DFT results

PBEsol ΔSCF on r2SCAN geometries gives the Se<sub>Si</sub>-N<sub>Si</sub> associate in elemental silicon-I (charge +1, atom: Se with 3 Si at 2.42 Å, part of the defect) (remark: such values missed their lab check, which had only other elements; one k-point can split like atoms by about 0.3 eV; less sure, as charge may have moved towards the hole) a ΔE<sub>B</sub>(Se 3d) relative to Se_Si (q = 0) of 0.34 eV.

HSE06 ΔSCF on r2SCAN geometries predicts that a N<sub>Se</sub> center in 2H-tungsten(IV) selenide (2H polytype, at the measured lattice, charge -1, atom: Se with 3 W at 2.54 Å and 1 N at 2.85 Å, 2.9 Å from the defect) (remark: such values missed their lab check, which had only other elements) has a Se 3d binding energy shift with respect to the pristine bulk of -0.55 eV.